Relaxed structures from a DFT study of CH3 adsorbed on Al-terminated RuAl(100) precovered with 1.9 PF3 per nm²

They can include metastable forms and reference structures, such as a clean host or a free molecule. Learned potentials proposed many of the starting structures, and made any amorphous part.

A slab (Al48CF6H3P2Ru36), relaxed in rev-vdW-DF2 with the first 48 atoms held:
96
Lattice="10.7907 0 0 -4.1503 9.9606 0 0 0 25" pbc="T T F"
Al 0 0 6
Al 4.15 0.83 6
Al 8.3 1.66 6
Al 1.66 2.49 6
Al 5.81 3.32 6
Al -0.83 4.15 6
Al 3.32 4.98 6
Al 7.471 5.81 6
Al 0.83 6.64 6
Al 4.98 7.471 6
Al -1.66 8.3 6
Al 2.49 9.131 6
Ru 2.075 0.415 7.496
Ru 6.225 1.245 7.496
Ru -0.415 2.075 7.496
Ru 3.735 2.905 7.496
Ru 7.886 3.735 7.496
Ru 1.245 4.565 7.496
Ru 5.395 5.395 7.496
Ru -1.245 6.225 7.496
Ru 2.905 7.056 7.496
Ru 7.055 7.886 7.496
Ru 0.415 8.716 7.496
Ru 4.565 9.546 7.496
Al 0 0 8.993
Al 4.15 0.83 8.993
Al 8.3 1.66 8.993
Al 1.66 2.49 8.993
Al 5.81 3.32 8.993
Al -0.83 4.15 8.993
Al 3.32 4.98 8.993
Al 7.471 5.81 8.993
Al 0.83 6.64 8.993
Al 4.98 7.471 8.993
Al -1.66 8.3 8.993
Al 2.49 9.131 8.993
Ru 2.075 0.415 10.489
Ru 6.225 1.245 10.489
Ru -0.415 2.075 10.489
Ru 3.735 2.905 10.489
Ru 7.886 3.735 10.489
Ru 1.245 4.565 10.489
Ru 5.395 5.395 10.489
Ru -1.245 6.225 10.489
Ru 2.905 7.056 10.489
Ru 7.055 7.886 10.489
Ru 0.415 8.716 10.489
Ru 4.565 9.546 10.489
Al 4.153 0.849 11.978
Al 8.301 1.634 11.987
Al 1.648 2.474 11.96
Al 5.806 3.315 11.977
Al -0.812 4.16 11.979
Al 3.335 5.006 11.985
Al 7.456 5.834 11.992
Al 0.828 6.632 11.979
Al 5 7.502 12.015
Al -1.685 8.29 11.987
Al 2.517 9.125 11.993
Al 6.617 9.925 12.007
Ru 7.895 3.737 13.439
Ru 0.413 8.724 13.44
Ru 2.081 0.389 13.511
Ru 6.236 1.226 13.527
Ru -0.443 2.071 13.512
Ru 3.721 2.94 13.481
Ru 1.284 4.565 13.488
Ru 5.397 5.393 13.532
Ru -1.266 6.228 13.528
Ru 2.903 7.055 13.539
Ru 7.101 7.854 13.65
Ru 4.518 9.577 13.649
Al 1.658 2.486 14.746
Al 0.013 0.02 14.817
Al 5.752 3.298 14.831
Al 0.832 6.578 14.836
Al 4.968 7.452 14.82
Al 4.131 0.925 14.861
Al -0.735 4.169 14.865
Al 8.26 1.78 14.967
Al 7.502 5.681 14.96
Al -1.535 8.311 14.967
Al 2.358 9.11 14.96
Al 3.319 4.973 15.086
F 4.087 0.84 16.631
F 5.946 3.294 16.641
F -0.803 4.097 16.634
F 0.74 6.759 16.645
P 7.867 3.682 16.747
P 0.364 8.685 16.747
C 3.325 4.898 17.078
H 3.561 3.881 17.433
H 2.35 5.183 17.5
H 4.084 5.567 17.519
F 7.854 3.594 18.36
F 0.281 8.642 18.36

A slab (Al48CF6H3P2Ru36), relaxed in rev-vdW-DF2 with the first 48 atoms held:
96
Lattice="10.7907 0 0 -4.1503 9.9606 0 0 0 25" pbc="T T F"
Al 0 0 6
Al 4.15 0.83 6
Al 8.3 1.66 6
Al 1.66 2.49 6
Al 5.81 3.32 6
Al -0.83 4.15 6
Al 3.32 4.98 6
Al 7.471 5.81 6
Al 0.83 6.64 6
Al 4.98 7.471 6
Al -1.66 8.3 6
Al 2.49 9.131 6
Ru 2.075 0.415 7.496
Ru 6.225 1.245 7.496
Ru -0.415 2.075 7.496
Ru 3.735 2.905 7.496
Ru 7.886 3.735 7.496
Ru 1.245 4.565 7.496
Ru 5.395 5.395 7.496
Ru -1.245 6.225 7.496
Ru 2.905 7.056 7.496
Ru 7.055 7.886 7.496
Ru 0.415 8.716 7.496
Ru 4.565 9.546 7.496
Al 0 0 8.993
Al 4.15 0.83 8.993
Al 8.3 1.66 8.993
Al 1.66 2.49 8.993
Al 5.81 3.32 8.993
Al -0.83 4.15 8.993
Al 3.32 4.98 8.993
Al 7.471 5.81 8.993
Al 0.83 6.64 8.993
Al 4.98 7.471 8.993
Al -1.66 8.3 8.993
Al 2.49 9.131 8.993
Ru 2.075 0.415 10.489
Ru 6.225 1.245 10.489
Ru -0.415 2.075 10.489
Ru 3.735 2.905 10.489
Ru 7.886 3.735 10.489
Ru 1.245 4.565 10.489
Ru 5.395 5.395 10.489
Ru -1.245 6.225 10.489
Ru 2.905 7.056 10.489
Ru 7.055 7.886 10.489
Ru 0.415 8.716 10.489
Ru 4.565 9.546 10.489
Al 0.015 0.022 11.963
Al 4.151 0.854 11.992
Al 8.308 1.653 11.978
Al 1.688 2.533 12.036
Al 5.777 3.309 11.993
Al -0.809 4.16 11.991
Al 3.294 4.941 12.016
Al 7.474 5.817 11.974
Al 0.833 6.606 11.993
Al 4.966 7.449 11.959
Al -1.669 8.305 11.978
Al 2.495 9.136 11.974
Ru 7.879 3.731 13.443
Ru 0.414 8.709 13.443
Ru 2.101 0.454 13.529
Ru 6.222 1.254 13.53
Ru -0.389 2.114 13.529
Ru 5.399 5.364 13.52
Ru -1.236 6.226 13.53
Ru 2.875 7.047 13.52
Ru 7.045 7.89 13.475
Ru 4.574 9.538 13.475
Ru 3.758 2.859 13.659
Ru 1.194 4.568 13.659
Al 0.005 0.008 14.744
Al 4.977 7.466 14.748
Al 8.337 1.597 14.845
Al 3.323 4.985 14.817
Al -1.732 8.31 14.846
Al 7.461 5.878 14.857
Al 2.557 9.148 14.857
Al 4.203 0.707 14.964
Al 5.921 3.315 14.967
Al -0.964 4.151 14.964
Al 0.783 6.74 14.967
Al 1.654 2.48 15.159
F 8.326 1.728 16.641
F 7.432 5.764 16.641
F -1.607 8.351 16.641
F 2.462 9.077 16.641
P 7.876 3.72 16.751
P 0.406 8.701 16.751
C 1.604 2.409 17.149
H 2.074 1.49 17.541
H 0.57 2.43 17.537
H 2.135 3.26 17.608
F 7.881 3.711 18.366
F 0.396 8.701 18.366

A slab (Al48CF6H3P2Ru36), relaxed in rev-vdW-DF2 with the first 48 atoms held:
96
Lattice="10.7907 0 0 -4.1503 9.9606 0 0 0 25" pbc="T T F"
Al 0 0 6
Al 4.15 0.83 6
Al 8.3 1.66 6
Al 1.66 2.49 6
Al 5.81 3.32 6
Al -0.83 4.15 6
Al 3.32 4.98 6
Al 7.471 5.81 6
Al 0.83 6.64 6
Al 4.98 7.471 6
Al -1.66 8.3 6
Al 2.49 9.131 6
Ru 2.075 0.415 7.496
Ru 6.225 1.245 7.496
Ru -0.415 2.075 7.496
Ru 3.735 2.905 7.496
Ru 7.886 3.735 7.496
Ru 1.245 4.565 7.496
Ru 5.395 5.395 7.496
Ru -1.245 6.225 7.496
Ru 2.905 7.056 7.496
Ru 7.055 7.886 7.496
Ru 0.415 8.716 7.496
Ru 4.565 9.546 7.496
Al 0 0 8.993
Al 4.15 0.83 8.993
Al 8.3 1.66 8.993
Al 1.66 2.49 8.993
Al 5.81 3.32 8.993
Al -0.83 4.15 8.993
Al 3.32 4.98 8.993
Al 7.471 5.81 8.993
Al 0.83 6.64 8.993
Al 4.98 7.471 8.993
Al -1.66 8.3 8.993
Al 2.49 9.131 8.993
Ru 2.075 0.415 10.489
Ru 6.225 1.245 10.489
Ru -0.415 2.075 10.489
Ru 3.735 2.905 10.489
Ru 7.886 3.735 10.489
Ru 1.245 4.565 10.489
Ru 5.395 5.395 10.489
Ru -1.245 6.225 10.489
Ru 2.905 7.056 10.489
Ru 7.055 7.886 10.489
Ru 0.415 8.716 10.489
Ru 4.565 9.546 10.489
Al 0.02 0.03 12.007
Al 4.123 0.809 12.002
Al 8.317 1.679 11.989
Al 1.653 2.45 12.02
Al 5.804 3.303 11.966
Al -0.828 4.135 11.982
Al 3.303 4.974 11.965
Al 7.463 5.825 11.972
Al 0.843 6.643 11.986
Al 4.998 7.47 11.971
Al -1.644 8.337 12.006
Al 2.471 9.132 11.978
Ru -1.238 6.239 13.449
Ru 4.568 9.557 13.447
Ru 6.239 1.228 13.517
Ru 3.697 2.881 13.525
Ru 7.893 3.756 13.502
Ru 1.222 4.535 13.52
Ru 5.386 5.383 13.475
Ru 2.92 7.081 13.495
Ru 7.073 7.91 13.536
Ru -0.397 2.107 13.596
Ru 0.44 8.697 13.583
Ru 2.028 0.379 13.66
Al 3.311 4.987 14.745
Al 4.161 0.812 14.809
Al 5.797 3.317 14.75
Al 7.405 5.801 14.844
Al 4.995 7.407 14.84
Al 8.296 1.758 14.895
Al -0.862 4.261 14.934
Al 0.932 6.621 14.893
Al 2.598 9.147 14.941
Al -1.629 8.189 14.976
Al 6.507 9.947 14.966
Al 1.641 2.493 15.147
F 7.539 5.803 16.643
F 4.918 7.527 16.641
F 8.241 1.633 16.67
F 0.826 6.576 16.67
P -1.269 6.186 16.762
P 4.504 9.501 16.762
C 1.69 2.57 17.139
H 1.595 3.605 17.513
H 0.861 1.994 17.587
H 2.626 2.161 17.556
F -1.288 6.134 18.376
F 4.426 9.454 18.375

A slab (Al48F6P2Ru36), relaxed in rev-vdW-DF2 with the first 48 atoms held:
92
Lattice="10.7907 0 0 -4.1503 9.9606 0 0 0 25" pbc="T T F"
Al 0 0 6
Al 4.15 0.83 6
Al 8.3 1.66 6
Al 1.66 2.49 6
Al 5.81 3.32 6
Al -0.83 4.15 6
Al 3.32 4.98 6
Al 7.471 5.81 6
Al 0.83 6.64 6
Al 4.98 7.471 6
Al -1.66 8.3 6
Al 2.49 9.131 6
Ru 2.075 0.415 7.496
Ru 6.225 1.245 7.496
Ru -0.415 2.075 7.496
Ru 3.735 2.905 7.496
Ru 7.886 3.735 7.496
Ru 1.245 4.565 7.496
Ru 5.395 5.395 7.496
Ru -1.245 6.225 7.496
Ru 2.905 7.056 7.496
Ru 7.055 7.886 7.496
Ru 0.415 8.716 7.496
Ru 4.565 9.546 7.496
Al 0 0 8.993
Al 4.15 0.83 8.993
Al 8.3 1.66 8.993
Al 1.66 2.49 8.993
Al 5.81 3.32 8.993
Al -0.83 4.15 8.993
Al 3.32 4.98 8.993
Al 7.471 5.81 8.993
Al 0.83 6.64 8.993
Al 4.98 7.471 8.993
Al -1.66 8.3 8.993
Al 2.49 9.131 8.993
Ru 2.075 0.415 10.489
Ru 6.225 1.245 10.489
Ru -0.415 2.075 10.489
Ru 3.735 2.905 10.489
Ru 7.886 3.735 10.489
Ru 1.245 4.565 10.489
Ru 5.395 5.395 10.489
Ru -1.245 6.225 10.489
Ru 2.905 7.056 10.489
Ru 7.055 7.886 10.489
Ru 0.415 8.716 10.489
Ru 4.565 9.546 10.489
Al 0.013 0.02 11.962
Al 4.148 0.856 11.991
Al 8.298 1.652 11.976
Al 1.684 2.526 12.013
Al 5.785 3.312 11.991
Al -0.805 4.158 11.991
Al 3.297 4.945 12.014
Al 7.473 5.819 11.976
Al 0.832 6.614 11.991
Al 4.967 7.451 11.962
Al -1.667 8.295 11.976
Al 2.497 9.136 11.976
Ru 7.885 3.736 13.445
Ru 0.415 8.716 13.445
Ru 2.103 0.422 13.525
Ru 6.216 1.25 13.532
Ru -0.419 2.103 13.525
Ru 5.4 5.367 13.525
Ru -1.237 6.219 13.532
Ru 2.877 7.049 13.525
Ru 7.046 7.891 13.482
Ru 4.574 9.539 13.482
Ru 3.782 2.874 13.659
Ru 1.199 4.596 13.659
Al 0.002 0.003 14.754
Al 1.649 2.474 14.83
Al 3.332 4.998 14.83
Al 4.978 7.467 14.754
Al 8.311 1.594 14.853
Al 7.46 5.878 14.86
Al -1.725 8.285 14.853
Al 2.556 9.147 14.86
Al 4.203 0.708 14.97
Al 5.943 3.319 14.97
Al -0.963 4.152 14.97
Al 0.778 6.763 14.97
F 8.324 1.726 16.649
F 7.438 5.765 16.647
F -1.609 8.348 16.649
F 2.46 9.082 16.647
P 7.885 3.725 16.759
P 0.406 8.711 16.759
F 7.882 3.715 18.377
F 0.399 8.705 18.377
